We ran r2SCAN ΔSCF on a Hf atom (bonded to 6 O at 2.01 to 2.23 Å and 1 Pt at 3.43 Å; 2.2 Å from the defect's centre; 2.6 Å into the monoclinic HfO2(010) from the electrode's outer plane) at an O vacancy (4.1 Å into the monoclinic HfO2(010) from the electrode's outer plane) in a stack of monoclinic HfO2(010) with platinum(111) top and bottom electrodes (remark: atoms' shifts narrowly missed their lab check; one small model of the interface; atoms move off their sites; the defect has rebonded away from its first site; the oxide's binding energies are probably too high) and found that its Fermi-referenced Hf 4f binding energy of the solid minus the vacuum-referenced value for HfF4 gas is -9.10 eV.

When the reaction SiCl(CH3)3* → SiCl(CH3)2* + CH3* on Ni(111) is calculated with harmonic transition-state theory on optB88-vdW//rev-vdW-DF2 (remark: the same calculation in rev-vdW-DF2 missed its lab check on barriers; a lower path, on which other bonds change too, may exist), the 200 °C forward rate constant, log10(k/s⁻¹) is -4.3, the 300 °C forward rate constant, log10(k/s⁻¹) is -1.6, the 400 °C forward rate constant, log10(k/s⁻¹) is 0.4, the log10 kb (s⁻¹ per site, unit coverages) at 300 °C is -4.6 and the log10 of the probability of reaction per surface impingement from the gas at 300 °C is -11.8.

When the reaction O-La(C5H5)2* + H2O → O-La(C5H5)(OH)* + CpH (co-reactant's ligand exchange; following O-H* + LaCp3 → O-La(C5H5)2* + CpH; the grafted La is bonded to two O and two OH of the surface) on hydroxylated α-cristobalite SiO2(101) (single silanols, 4.9 OH/nm²) (A_cell = 1.63 nm²) is calculated with r2SCAN+rVV10 (remark: not checked against measurements), the pre-reaction adsorption energy (negative = energetically favorable) is -0.84 eV, the ΔE from infinitely separated reactants to infinitely separated products is 0.30 eV, the energy of reaction with all products still adsorbed, relative to the isolated reactants is -0.14 eV and the gaseous product desorption energy is 0.44 eV.

When the protolysis reaction AlCl3(g) + CH3C(O)OH(g) → Al(CH3C(O)O)Cl2(g) + HCl(g) is calculated with PW6B95-D3(BJ)//ωB97X-D3(BJ) (remark: the same calculation in ωB97M-V missed its lab check on activation energies), the enthalpic barrier at 298 K from infinitely separated reactants along the singlet reaction path is -37.0 kJ mol⁻¹.